Calculated properties

SnNiAuIn (C2/m), (010) surface, film 10.3 angstroms in thickness; HSE; average DOS within approximately ±0.2 eV of the Fermi level 0.373 states/eV per atom
Pd₃Pt₂Fe₄ (C2/m), (100) surface, film 8.0 angstroms in thickness; DFT-LDA; calculated E_gap 0.00 eV
ZnSe (R3m), (112̄0) surface, film 10.0 angstroms in thickness; mBEEF; E_vac − E_CBM 3.72 eV [experimental value: ZnSe (F-43m): electron affinity 4.09 eV (300 K)]
RbBS₂, (112̄0)-oriented film, ≈8 Å thick, Rb → Na substitution at the outermost Rb sites; HSE; calculated min. direct gap 3.919 eV
Ti3NTe (Cmcm); HSE; average DOS within approximately ±0.4 eV of the Fermi level 0.543 states/eV per atom
Sr2Ba3CaN2Sb2 (Fmmm); r²SCAN; mean atomic volume 29.9 Å^3/atom
Rh₂KP₂ (I4/mmm), (101) surface, film 7.4 angstroms in thickness; r2SCAN+SOC; average DOS within approximately ±0.2 eV of the Fermi level 0.661 states/eV per atom
cubic SrTiO3 (Pm-3m), Pt substituting for Ti, 1 in 8; HSE (remark: doubtful: it includes the strain energy of another functional's geometry); energy of substitution 8.57 eV
Al2SiSe (I-42d); HSE03; calculated min. direct gap 1.809 eV; m_h* (harmonic average over directions) 0.551 m₀
In₂Pd₉La (P4/mmm), neutral Pd vacancy (site 2 of 4), simulation box of 24 atoms; GGA-PBEsol; average DOS within approximately ±0.4 eV of the Fermi level 0.594 states/eV per atom
ZrSnS₃ (Pnma), (010) surface, film 5.5 angstroms in thickness; GGA-PBEsol; surface energy γ 0.64 J m-2
MgPb2SSe2 (Imm2), (100) surface, 10.2 Å film; GGA-PBEsol; IP 4.10 eV
Sn₄PdRhCa₂ (Amm2), neutral antisite Ca on the Rh sublattice, simulation box of 32 atoms; r²SCAN; mean outward relaxation of the nearest neighbours around the defect 0.220 Å; maximum atomic displacement in the host lattice 0.310 Å
SnPb₃Se₄ (C2/m); GGA-PBEsol; mean atomic volume 27.8 Å^3/atom
Al₂Pt₂Ba (P4/nmm), (100) surface, film 11.1 angstroms in thickness; MS1; average DOS within approximately ±0.2 eV of the Fermi level 0.505 states/eV per atom
SnAuSb (F4̄3m); DFT-LDA (remark: doubtful); average DOS within approximately ±0.4 eV of the Fermi level 0.483 states/eV per atom
InCu₂BaS₄ (I4̄2m), Al atom occupying an In lattice site, substituted fraction x = 1/4; GGA-PBEsol; energy of substitution -1.34 eV
IrHfCa (P4/nmm), (100) surface, film 4.5 angstroms in thickness; r²SCAN; calculated E_gap 0.00 eV
MgCd₄S₃Te₂ (Cm); PBEsol+D3(BJ); calculated E_gap 0.67 eV
ScVO4 (C2/c), Ir substituting for V, 1 in 4; GGA-PBEsol (remark: doubtful: it relaxed to a cell whose proportions differ from the given one's by over 8%); energy of substitution 7.22 eV
Ti3VAl2N2 (P3m1), (11-20) surface, 7.3 Å film; GGA-PBEsol; surface energy γ 2.49 J m-2
ScVB4, (11-20) film, about 8 Å thick; HSE; work function Φ 4.60 eV
TaW2MoSe8 (P-6m2), neutral Mo-on-Se antisite (site 2 of 4), 36-atom cell; r2SCAN+rVV10; mean outward relaxation of the nearest neighbours around the defect -0.180 Å; maximum atomic displacement in the host lattice 0.180 Å
La2RuN3 (Immm), neutral La vacancy, 30-atom cell; HSE; average DOS within approximately ±0.4 eV of the Fermi level 0.390 states/eV per atom